Simulation summary

1. ScAg5 (C2/m): r2SCAN K<sub>0</sub> 97 GPa
2. O<sub>5</sub>Sr<sub>2</sub>Ti<sub>2</sub> (Pmmm): PBEsol E<sub>form</sub> -3.05 eV/atom
3. Pt<sub>4</sub>W (I4/m): PBEsol near-Fermi-level density of states (DOS, window half-width ≈ 0.2 eV) 0.852 states/eV per atom, Voigt–Reuss–Hill shear modulus 125.6 GPa, E<sub>Hill</sub> 331.7 GPa, C11 451.0 GPa, C12 222.2 GPa, C13 246.7 GPa
4. NiPRh (P4/nmm): r2SCAN E<sub>form</sub> -0.71 eV/atom
5. Ag<sub>2</sub>Al<sub>5</sub>Cu<sub>2</sub>Rh (Cm): r²SCAN+rVV10 calculated bandgap energy 0.00 eV
6. MgMn<sub>2</sub>SeTe<sub>2</sub> (Immm): PBEsol (remark: not the ground state) E<sub>form</sub> -0.30 eV/atom
7. Co<sub>8</sub>Cu<sub>4</sub>SiSn<sub>3</sub> (R-3m), 8 GPa: PBEsol cell volume per atom 11.6 A^3/atom
8. Au2InSn (Pmmn), started as P21/m: LDA (remark: doubtful: it includes the strain energy of another functional's geometry) relative energy vs. the Pmmn polymorph 0.010 meV atom⁻¹
9. Hf3TiAu6 (Amm2): r2SCAN cell volume per atom 18.4 A^3/atom
10. CdSeTeZn (R3m): Stillinger-Weber (force field) frequency of the lowest Γ-point optical mode (negative values denote imaginary frequencies) 69.04 cm⁻¹
11. CdNa<sub>4</sub>Sn<sub>2</sub>Zn (C2/m): PBEsol K<sub>0</sub> 21 GPa
12. Hg<sub>2</sub>SSe (R3m), R3m atomic arrangement with 50% mixed pairs: PET-OMat-S (machine-learned potential) configurational energy relative to the ordered R3m structure containing 25% unlike pairs -0.206 meV atom⁻¹
13. Pd<sub>7</sub>W (I4/mmm), 4.5 GPa: PET-MAD-S 1.6 (machine-learned potential) cell volume per atom 14.6 A^3/atom
14. CdK<sub>2</sub>O<sub>4</sub>Ti (I-4): MACE-MPA-0+D3(BJ) (machine-learned potential) K<sub>0</sub> 51 GPa
15. infinite-layer CaCuO<sub>2</sub>, shear strain of +3.6% between the [001] and [100] directions: r2SCAN near-Fermi-level density of states (DOS, window half-width ≈ 0.2 eV) 0.173 states/eV per atom, average Fermi velocity 6.796 10⁵ m/s, E(ε) − E(0) 1.926 meV atom⁻¹, τ 1.478 GPa
16. Cr<sub>2</sub>NiO<sub>6</sub>Ti (R3): PET-OMat-S (machine-learned potential) K<sub>0</sub> 188 GPa
17. In<sub>8</sub>N<sub>7</sub>Sb (P-4m2): r2SCAN C44 63.57 GPa, Hill-averaged Poisson ratio 0.328, estimated Vickers hardness (empirical correlation) 6.698 GPa, longitudinal sound velocity v<sub>l</sub> (polycrystalline) 5.053 km/s, isotropic aggregate V<sub>S</sub> 2.556 km/s, θ<sub>D</sub>^el 329.2 K
18. Mo<sub>2</sub>Nb<sub>2</sub>V<sub>3</sub> (R-3m): PBEsol frequency of the lowest Γ-point optical mode (negative values denote imaginary frequencies) 152.7 cm⁻¹
19. HgZn5S4Te2 (R3): DD-r²SCANH calculated bandgap energy 1.78 eV
20. AgCl<sub>6</sub>Mo (R-3): AM05 net magnetization 0.12 Bohr magnetons per atom
21. C<sub>7</sub>H<sub>9</sub>NO<sub>6</sub>S (P-1), 1 GPa: rev-vdW-DF2 calculated E<sub>g</sub> (direct) 3.215 eV
22. Cu<sub>2</sub>FePd (I-4m2): PBEsol crystallographic density D<sub>x</sub> 9.755 g/cm3, average nearest-neighbor distance 2.585 angstrom, a-axis lattice constant 3.655 angstrom, unit-cell parameter c 7.373 angstrom, average Pd-site bond length (12 nearest neighbors) 2.592 angstrom
23. C<sub>6</sub>H<sub>12</sub>N<sub>2</sub>S<sub>4</sub> (P-1): rVV10 (remark: without LO-TO splitting) highest-frequency Γ mode without LO–TO splitting 3115 cm⁻¹
24. PSe<sub>2</sub>Sn<sub>2</sub> (R-3m), under uniaxial strain of +1.6% in the [11-20] direction: vdW-DF-cx near-Fermi-level density of states (DOS, window half-width ≈ 0.2 eV) 0.231 states/eV per atom
25. La<sub>3</sub>N<sub>2</sub>Sn (I4/mmm): r2SCAN a-axis lattice constant 4.891 angstrom, unit-cell parameter c 12.35 angstrom, crystallographic density D<sub>x</sub> 6.333 g/cm3, average nearest-neighbor distance 2.628 angstrom, shortest center-to-vertex distance in the Sn coordination polyhedron 3.458 angstrom, longest Sn–neighbour distance in the first coordination sphere 4.216 angstrom
26. FeP<sub>4</sub>Ru (P2/m), +1% biaxial strain parallel to (001): PBEsol (remark: doubtful: the gap is so narrow that the bands may be inverted) directionally averaged hole effective mass (harmonic mean) 0.603 mₑ
27. Sc3Cu2Hg (P4/mmm, No. 123): PET-OMAD-S (machine-learned potential) (remark: without LO-TO splitting) highest-frequency Γ mode without LO–TO splitting 225 cm⁻¹
28. Ni<sub>5</sub>Pt<sub>7</sub> (Pmm2), +2% biaxial strain parallel to (010): PET-OMat-S (machine-learned potential) cell volume per atom 14.1 A^3/atom
29. Ti6O (P-31m), -1% uniaxial strain along [0001]: r2SCAN strain averaged over the two transverse directions 0.227 %
30. In<sub>2</sub>Ni<sub>5</sub> (Cccm), +3% biaxial (001) strain at constant perpendicular cell length: r2SCAN (remark: doubtful) E(ε) − E(0) 24.84 meV atom⁻¹
31. Ca<sub>2</sub>Ga<sub>3</sub>Hg<sub>4</sub>Mg (P-4m2): r²SCAN+SOC near-Fermi-level density of states (DOS, window half-width ≈ 0.2 eV) 0.365 states/eV per atom
32. C<sub>14</sub>H<sub>4</sub>Te<sub>12</sub> (P-1): PBEsol+D3(BJ) calculated E<sub>g</sub> (direct) 0.579 eV